Simulation summary

We ran DD-RSH-CAM on a calcium dopant on a molybdenum site in 2H-MoS₂ and found that its distance from the Ca atom to its nearest neighbour, S (charge 0) is 2.58 Å, its displacement of the Ca atom from the lattice site (charge 0) is 0.00 Å, its distance from the Ca atom to its nearest neighbour, S (charge -1) is 2.58 Å and its displacement of the Ca atom from the lattice site (charge -1) is 0.02 Å.